Simulation summary

According to r2SCAN+rVV10//rev-vdW-DF2, the reaction N2* → 2 N* on Mo(110) precovered with 10.7 O per nm² (1.12 nm² cell) (remark: the same calculation in rev-vdW-DF2 missed its lab check on clean surfaces' barriers; the layer has a lower arrangement that the search missed; the barrier may be far too high, as the path may not begin at the reactant's lowest pose; the layer rearranges into a higher form than its reference, and a lower one may exist) has an activation energy (Ea) relative to the adsorbed reactant state of 1.19 eV, a transition-state energy relative to the gas-phase reactant of 0.47 eV and a transition-state energy relative to that on the clean surface, both referenced to the gas phase of 1.58 eV.
According to optB88-vdW//rev-vdW-DF2, the reaction Rh(acac)(cod)* → Rh(cyclo[CH2CH2CHCHCH2CHCHCH])(acac)* + H* on Rh(211) (acac: acetylacetonate, cod: 1,5-cyclooctadiene) (remark: the same calculation in rev-vdW-DF2 missed its lab check) has an activation energy (Ea) relative to the adsorbed reactant state of 0.78 eV and a transition-state energy relative to the gas-phase reactant of -2.24 eV.
According to RPBE//rev-vdW-DF2, the dissociation of adsorbed CH3NHCHCH2 into adsorbed CH3NHCCH2 and H on the Co/Si-terminated CoSi(100) surface has an activation energy (Ea) relative to the adsorbed reactant state of 0.73 eV and a transition-state energy relative to the gas-phase reactant of 0.03 eV.
At the rev-vdW-DF2 level, H atom transfer from adsorbed SiH2Cl to the Si-terminated TaSi2(10-12) surface, leaving SiHCl* (remark: this method missed its lab check; further bonds break past the saddle) shows an activation energy (Ea) relative to the adsorbed reactant state of 0.05 eV.
At the rev-vdW-DF2 level, the reaction SiHI2* → SiHI* + I* on Si-terminated tetragonal MoSi2(112) (remark: this method missed its lab check) shows an activation energy (Ea) relative to the adsorbed reactant state of 0.01 eV.
According to rev-vdW-DF2, H atom transfer from adsorbed CH3N(CH3)CH2CH2NCH3 to the Si-terminated CoSi2(111) surface, leaving CH3N(CH3)CH2CHNCH3* (remark: this method missed its lab check) has an activation energy (Ea) relative to the adsorbed reactant state of 1.02 eV.
At the RPBE//rev-vdW-DF2 level, CH3CCH* dissociation to CH3CC* + H* on Si-terminated PtSi(011) (cell axes ordered b < a < c) shows an activation energy (Ea) relative to the adsorbed reactant state of 1.85 eV and a transition-state energy relative to the gas-phase reactant of 0.16 eV.
According to RPBE//rev-vdW-DF2, Cl atom transfer from adsorbed SiCl2N(CH3)2 to the Si-terminated Mo3Si(110) surface, leaving SiClN(CH3)2* has an activation energy (Ea) relative to the adsorbed reactant state of 0.41 eV.
According to r2SCAN+rVV10//rev-vdW-DF2, the dissociation of SiHOCH(CH2N(CH3)2)(CH3)* into SiOCH(CH2N(CH3)2)(CH3)* and H* on Ni/Si-terminated NiSi(111) (remark: the same calculation in rev-vdW-DF2 missed its lab check; the surface itself rearranges; the saddle has no imaginary mode on a rigid slab) has an activation energy (Ea) relative to the adsorbed reactant state of 0.35 eV.
According to optB88-vdW//rev-vdW-DF2, RuO(OH)(a) → RuO2(a) + H(a) on the Ru(10-11) facet (remark: the same calculation in rev-vdW-DF2 missed its lab check) has an activation energy (Ea) relative to the adsorbed reactant state of 1.00 eV.
At the r2SCAN+rVV10//rev-vdW-DF2 level, the SiCl2F* → SiCl2* + F* step on the Si-terminated RhSi(011) slab (MnP prototype, axes b < a < c) (remark: the same calculation in rev-vdW-DF2 missed its lab check) shows an activation energy (Ea) relative to the adsorbed reactant state of 0.33 eV.
According to rev-vdW-DF2, the reaction AlCl2* → AlCl* + Cl* on Al/Ni-terminated NiAl(110) (remark: this method missed its lab check; the saddle has no imaginary mode on a rigid slab) has an activation energy (Ea) relative to the adsorbed reactant state of 0.45 eV.
According to optB88-vdW//rev-vdW-DF2, SiHCl2* dissociation to SiCl2* + H* on Si-terminated IrSi(011) (cell axes ordered b < a < c) (remark: the same calculation in rev-vdW-DF2 missed its lab check; a lower path, on which other bonds change too, may exist) has an activation energy (Ea) relative to the adsorbed reactant state of 0.39 eV.
At the r2SCAN+rVV10//rev-vdW-DF2 level, the reaction CH3NC(CH3)NCH2* → CH3NC(CH3)NCH* + H* on Ni(111) (remark: the same calculation in rev-vdW-DF2 missed its lab check) shows an activation energy (Ea) relative to the adsorbed reactant state of 0.60 eV and a transition-state energy relative to the gas-phase reactant of -2.40 eV.
According to rev-vdW-DF2, the reaction AlH(acac)* → Al(acac)* + H* on Al/Sc-terminated Al3Sc(111) (acac: acetylacetonate) (remark: this method missed its lab check) has an activation energy (Ea) relative to the adsorbed reactant state of 0.36 eV.
According to RPBE//rev-vdW-DF2, CCO(a) → C2(a) + O(a) on the Pt(111) facet has an activation energy (Ea) relative to the adsorbed reactant state of 4.25 eV.
At the optB88-vdW//rev-vdW-DF2 level, the splitting of AlH(CH3)F* into AlHF* and CH3* on the RuAl(100) surface with aluminum as the outermost layer (remark: the same calculation in rev-vdW-DF2 missed its lab check) shows an activation energy (Ea) relative to the adsorbed reactant state of 1.33 eV and a transition-state energy relative to the gas-phase reactant of -1.04 eV.
At the r2SCAN+rVV10//rev-vdW-DF2 level, the reaction Ir(CO)* → Ir* + CO* on Ir(111) precovered with 5.8 CO per nm² (lateral cell area: 1.03 nm²) (remark: the same calculation in rev-vdW-DF2 missed its lab check on clean surfaces' barriers) shows an activation energy (Ea) relative to the adsorbed reactant state of 0.81 eV and a transition-state energy relative to that on the clean surface, both referenced to the gas phase of 0.58 eV.
According to RPBE//rev-vdW-DF2, the reaction CuCl* → Cu* + Cl* on Al-terminated θ-CuAl2(001) precovered with 6.8 CH3 per nm² (lateral cell area: 1.46 nm²) (remark: the surface itself rearranges; the layer rearranges into a higher form than its reference, and a lower one may exist; an adsorbed state may be short-lived; the saddle has no imaginary mode on a rigid slab) has an activation energy (Ea) relative to the adsorbed reactant state of 0.64 eV.
According to RPBE//rev-vdW-DF2, the reaction W((CH3)3CN)2* → W(CH3C(CH2)(CH3)N)((CH3)3CN)* + H* on W(110) has an activation energy (Ea) relative to the adsorbed reactant state of 1.50 eV.
According to rev-vdW-DF2, the reaction Si2H6* → SiH3SiH2* + H* on Si-terminated C49-TiSi2(021) (axes a < c < b) (remark: this method missed its lab check) has an activation energy (Ea) relative to the adsorbed reactant state of 0.08 eV and a transition-state energy relative to the gas-phase reactant of -0.30 eV.
According to RPBE//rev-vdW-DF2, the splitting of SiH3SiH* into SiH3* and SiH* on the Mo5Si3(110) surface with silicon as the outermost layer (remark: the saddle is mainly another motion than the bond's breaking) has an activation energy (Ea) relative to the adsorbed reactant state of 0.62 eV.
At the optB88-vdW//rev-vdW-DF2 level, decomposition of adsorbed CH3CCH2 to adsorbed CH3 and adsorbed CH2C on N/Ti-terminated TiN(100) (remark: the same calculation in rev-vdW-DF2 missed its lab check) shows an activation energy (Ea) relative to the adsorbed reactant state of 1.54 eV.
At the optB88-vdW//rev-vdW-DF2 level, the reaction Al(N(CH3)2)Cl* → Al(N(CH3)2)* + Cl* on Al-terminated γ-TiAl(110) (remark: the same calculation in rev-vdW-DF2 missed its lab check; the top lies below the separated reactants or products) shows an activation energy (Ea) relative to the adsorbed reactant state of 0.83 eV.
At the rev-vdW-DF2 level, the elementary step CH3OH* + * → CH3* + OH* on tetragonal WSi2(112) with Si termination (remark: this method missed its lab check; a structure isn't fully relaxed) shows an activation energy (Ea) relative to the adsorbed reactant state of 0.83 eV and a transition-state energy relative to the gas-phase reactant of 0.12 eV.
According to rev-vdW-DF2, the reaction cyclo[CH2CH2CH2CH2CH2CH]* → cyclo[CH2CH2CH2CH2CHCH]* + H* on Mo/N-terminated β-Mo2N(001) (remark: this method missed its lab check) has an activation energy (Ea) relative to the adsorbed reactant state of 0.48 eV.
According to r2SCAN+rVV10//rev-vdW-DF2, Ta(NH2)Cl2* → TaCl2* + NH2* on the N-terminated ε-TaN(10-11) surface (remark: the same calculation in rev-vdW-DF2 missed its lab check) has an activation energy (Ea) relative to the adsorbed reactant state of 0.77 eV.
According to optB88-vdW//rev-vdW-DF2, the reaction Ru(Me-amd)* → Ru(CH3NC(CH3)NCH2)* + H* on Ru/Si-terminated CsCl-type RuSi(110) (Me-amd: N,N'-dimethylacetamidinate) (remark: the same calculation in rev-vdW-DF2 missed its lab check) has an activation energy (Ea) relative to the adsorbed reactant state of 0.97 eV.
According to optB88-vdW//rev-vdW-DF2, the dissociation of adsorbed CNH2 into adsorbed CNH and H on the Al/Rh-terminated RhAl(110) surface (remark: the same calculation in rev-vdW-DF2 missed its lab check; a much lower path may exist) has an activation energy (Ea) relative to the adsorbed reactant state of 1.35 eV.
According to RPBE//rev-vdW-DF2, the splitting of CHCC* into CH* and C2* on the Al3Ti(110) surface with aluminum as the outermost layer has an activation energy (Ea) relative to the adsorbed reactant state of 1.75 eV.
At the r2SCAN+rVV10//rev-vdW-DF2 level, the reaction CH2CHNH2* → CHCHNH2* + H* on Si-terminated NiSi2(111) (remark: the same calculation in rev-vdW-DF2 missed its lab check) shows an activation energy (Ea) relative to the adsorbed reactant state of 1.30 eV and a transition-state energy relative to the gas-phase reactant of 0.05 eV.
According to rev-vdW-DF2, the splitting of surface-bound OH into adsorbed hydrogen and oxygen atoms on Si-terminated NbSi2(10-12) (remark: this method missed its lab check) has an activation energy (Ea) relative to the adsorbed reactant state of 0.89 eV.